Computed values

Task: estimate the PBEsol result for Cd2Bi [P6/mmm, #191] (remark: doubtful).
Answer: density of states within about 0.2 eV of the Fermi energy 0.435 states/eV per atom

Q: What does PBE give for Be2Ge [Fm-3m, #225] (+2.25% (110) biaxial strain)?
A: The density of states within about 0.2 eV of the Fermi energy is 0.110 states/eV per atom, the energy relative to the unstrained structure is 8.158 meV per atom and the avg. in-plane stress (+ = tension) is 4.417 GPa.

Task: estimate the PBE result for MgTiCl3 [Cmcm, #63] (remark: doubtful).
Answer: density of states within about 0.2 eV of the Fermi energy 0.287 states/eV per atom and spin polarization near the Fermi level 84.80 %

Task: estimate the PBEsol result for MoNiP [P-62m, #189] (using the MnNiP cell parameters).
Answer: density of states within about 0.2 eV of the Fermi energy 0.651 states/eV per atom